Computed values

crystal	space group	functional	average electron effective mass [m_0]
HfMgO<sub>6</sub>Y<sub>2</sub>	P2<sub>1</sub>/c	DFT (r2SCAN)	1.14